| crystal | symmetry | case | theory | remark | result | experiment |
|---|---|---|---|---|---|---|
| AlGaN2 | P3m1, No. 156 | (11-20)-oriented surface, 7.9 Å thick film | PBE+D3 | doubtful: it includes the strain energy of another functional's geometry | surface energy 2.26 J/m2 | - |
| AlSc3 | P6_3/mmc, No. 194 | - | DFT-LDA | doubtful: it includes the strain energy of another functional's geometry | heat of formation -0.27 eV atom⁻¹ | - |
| CaSr3 | P6_3/mmc, No. 194 | - | DFT-LDA | - | volume per atom 44.1 Å3/atom | - |
| GeO8Si2Sn | P1, No. 1 | - | GGA-PBE | - | electron effective mass 0.77 m_0 | - |
| NbPdS6Ta | Cm, No. 8 | ultrathin sheet, layer number N = 1 | r2SCAN+rVV10 | - | density of states within about 0.2 eV of the Fermi energy 0.130 states/eV per atom | - |
| NbS2 (niobium disulphide) | - | neutral Nb vacancy in a sheet, 36 atoms per supercell | PW91 | doubtful | density of states within about 0.4 eV of the Fermi energy 0.670 states/eV per atom | - |
| AlInS3 | R3c, No. 161 | - | PBE+D3 | - | directionally averaged hole effective mass (harmonic mean) 0.672 m_0 | - |
| SnO (stannous oxide) | Pmn2_1, No. 31 | ultrathin sheet, 2 layers thick | r2SCAN+rVV10 | - | computed smallest direct gap 2.701 eV | bulk SnO (P4/nmm): smallest direct gap 2.27 eV |
| rosiaite-type lead metaantimonate | - | Sn atom occupying a Sb lattice site, 1 in every 12 substituted | r²SCAN | doubtful | ΔE_sub 0.94 eV | - |
| GeO4Si | P-42_1m, No. 113 | (100)-oriented surface, 8.7 Å thick film | GGA-PBEsol | - | ionization energy 8.37 eV | - |
| S3Se3Sn2Ti | P3m1, No. 156 | neutral Se vacancy (site 3 of 3), supercell size: 36 atoms, reference: pure elements | DFT-LDA | doubtful: it includes the strain energy of another functional's geometry | E_f 1.35 eV | - |
| Al2AsSb | P-4m2, No. 115 | - | RPBE+D3 | - | B0 61 GPa | - |
| In3N8Sc3Y2 | Pm, No. 6 | - | PET-OMat-S (machine-learned potential) | - | Hill shear modulus 104.2 GPa; aggregate Young's modulus Y (VRH) 257.7 GPa; largest normal-mode wavenumber at the simulation cell's Brillouin-zone center 595.5 cm-1; Sc3YN4–In3YN4 mixing energy (P21/m endmembers as reference) 35.50 meV per atom; ν (Hill average) 0.236; aggregate compressional wave velocity VP 6.991 km/s | - |
| Al2AsBiO6 | Pm, No. 6 | - | GGA-PBE | - | volume per atom 11.7 Å3/atom | - |
| BiIn2Sb | - | thin (11-20)-oriented layer, ≈7-Å-thick layer, film plane {110} in the underlying cubic frame | GGA-PBE | - | lattice parameter along the a axis 8.261 Å; lattice constant b 8.262 Å; ⟨dNN⟩ 2.896 Å; out-of-plane distance between the outermost atoms 5.408 Å | - |
| rammelsbergite (nickel diarsenide) | - | (010)-oriented surface, 14.4 Å thick film | GGA-PBEsol | - | surface energy 1.18 J/m2 | - |
| KNaO3Te | P3, No. 143 | - | GGA-PBE | - | electron effective mass 1.36 m_0 | - |
| CeOS | P3m1, No. 156 | ultrathin sheet, layer number N = 1 | PBE+D3(BJ) | - | cleavage energy 0.52 J/m2 | - |
| AsGa6P2Sb3 | Pm, No. 6 | neutral As-on-P antisite defect (site 1 of 2), supercell size: 24 atoms, reference: pure elements | PBE+D3(BJ) | doubtful: it includes the strain energy of another functional's geometry | E_f 0.14 eV | - |
| HfZrTiN3 | Imm2 | - | SevenNet-0 (machine-learned potential) | - | volume per atom 11.3 Å3/atom | - |
| Sn2Si3GeN8 | Pm | In substituting for Sn (site 1 of 2), 1 in 4 | r²SCAN | - | lattice parameter along the a axis 7.908 Å; lattice constant b 3.078 Å; c 8.110 Å; ⟨dNN⟩ (dopant site, 4-fold coordination) 2.054 Å; lattice volume change on a per-atom basis 0.232 % | - |
| Ba2Ge | Pnma | Sn substituting for Ge, 1 in 8 | PET-OMat-S+D3(BJ) (machine-learned potential) | - | ΔE_sub -0.31 eV | - |
| L12 CuPt3 | - | - | MACE-MPA-0 (machine-learned potential) | - | θD^el 277.0 K | - |
| CrF3 (chromium trifluoride) | R-3c, No. 167 | (10-10)-oriented surface, 4.3 Å thick film | GGA-PBEsol | - | ionization energy 7.04 eV | - |
| SSeTi2 | P-6m2, No. 187 | (11-20)-oriented surface, 8.2 Å thick film | GGA-PBEsol | - | ⟨dNN⟩ 2.402 Å; geometric slab thickness excluding atomic radii 7.089 Å; separation of the closest pair of atoms 2.293 Å | - |
| half-Heusler zirconium nickel tin | F-43m, No. 216 | (110)-oriented surface, 8.6 Å thick film | DFT-LDA | - | surface energy 2.24 J/m2 | - |
| SnPb3Se2Te2 | C2/m | (100) surface, 21.6 Å film | GGA-PBEsol | - | ⟨dNN⟩ 3.001 Å; geometric slab thickness excluding atomic radii 20.60 Å; separation of the closest pair of atoms 2.862 Å | - |
| Co2Mo2NiSi4 | P3m1, No. 156 | - | PET-OMat-S (machine-learned potential) | - | volume per atom 13.9 Å3/atom | - |
| ZrTiO4 (zirconium titanate) | - | thin (100)-oriented layer, approximately 10 Å thick | GGA-PBE | - | electron affinity 4.11 eV | - |
| LaZnSbO | - | (100) film, about 8 Å thick (on the ordered crystal's own axes), with As for the outermost Sb | HSE | - | electron affinity 1.75 eV | - |
| PtSi2Zr | Pmn2_1, No. 31 | (100)-oriented surface, 6.1 Å thick film | PW91 | doubtful: it includes the strain energy of another functional's geometry | surface energy 1.24 J/m2 | - |
| O7Sc2Ti2 | C2/m, No. 12 | - | DFT-LDA | - | volume per atom 12.7 Å3/atom | - |